DFT results

Task: estimate the RPBE//r2SCAN+rVV10 result for the reaction O-GeCl3* + NH3 → O-GeCl2(NH2)* + HCl (co-reactant's ligand exchange; following O-H* + GeCl4 → O-GeCl3* + HCl; the grafted Ge is bonded to one O of the surface) on hydroxylated α-cristobalite SiO$_2$(101) (single silanols, 4.9 OH/nm²) (1.63 nm² cell) (remark: not checked against measurements).
Answer: ΔE$_{ads}$ of the pre-reaction complex (negative when bound) -0.29 eV, energy of reaction ΔE$_r$ (reactants and products both separated) 0.25 eV, ΔE (separated reactants → adsorbed products, before desorption) 0.14 eV and energy cost of releasing the product molecule from the surface into the gas phase 0.11 eV

Q: What does HSE06 on r2SCAN geometries give for an In atom (bonded to 5 O at 2.06 to 2.43 Å) in amorphous InZnO_x (In/Zn = 1/5) (defect-free, quenched sample 4) (remark: such values missed their lab check, which had only other elements; a learned potential made the glass; the sign means little, as η is near 1)?
A: The ¹¹⁵In quadrupolar coupling constant C_Q is 260 MHz.

Q: What does r2SCAN+rVV10 give for tin-doped Hf$_{0.5}$Zr$_{0.5}$O$_2$, antipolar orthorhombic phase (Pbca), dopant concentration 6.25% of cation sites (clamped to the polar phase's (111) plane at 0% biaxial strain, in its own lowest orientation, one quasi-random Hf15Zr15Sn2O64 cell)?
A: The average Bader charge per Sn atom is 2.60 e, the average Bader charge per Hf atom is 2.73 e, the average Bader charge per Zr atom is 2.69 e and the average Bader charge per O atom is -1.35 e.

Task: estimate the RPBE at r2SCAN's lattice result for a substitutional La impurity at the Zr site next to a substitutional P impurity at the Si site in zircon (ZrSiO$_4$) (charge -2, C1 symmetry).
Answer: average distance between the defect P atom and 3 neighboring O atoms 1.580 Å

Q: What does r2SCAN+rVV10 give for the etch step (*Ge)GeCl3 + HF(g) + H2O(g) → *GeH + GeCl3F(g) + H2O(g) (HF breaking the last Ge-Ge back bond, with H2O as the proton's relay) on Ge(111):H (1 H per top Ge) (1.25 nm² cell)?
A: The final-state length of the newly formed Ge–H bond is 1.54 Å.

Q: What does PBEsol ΔSCF on r2SCAN+rVV10 geometries give for a Ta atom (bonded to 4 N, and to O of the surface) of intact adsorbed Ta(NtBu)(NMe2)3 on hydroxylated α-Al$_2$O$_3$ (0001) facet with bridge-bonded OH at a surface concentration of 15.3/nm² (coverage 0.73 per nm²) (remark: not checked against measurements; less sure for a transition metal in a compound)?
A: The core-level Ta 4f7/2 binding-energy shift (relative to Ta bonded to 4 N in gaseous Ta(NtBu)(NMe2)3) is -0.53 eV.

Task: estimate the LAK on r2SCAN geometries result for a Ga atom (bonded to 4 O; 2.77 Å from the defect) at interstitial H (charge +1; as a hydroxyl; nearest metals Zn at 2.3 Å, Zn at 2.5 Å, Zn at 2.5 Å, Zn at 2.6 Å and Ga at 2.8 Å) in amorphous In-Ga-Zn-O (In:Ga:Zn = 2:1:3) (remark: such values missed their lab check; a learned potential made the glass).
Answer: ⁷¹Ga quadrupolar coupling constant C_Q 16.7 MHz

Task: estimate the optB86b-vdW on r2SCAN geometries result for Sb hopping between interstitial positions in TaSi$_2$ (P6$_2$22) (remark: not checked against measurements).
Answer: diffusion barrier along [001] 2.38 eV, barrier to long-range 3D migration 2.85 eV and solution energy at the highest saddle point, relative to bulk Sb 8.01 eV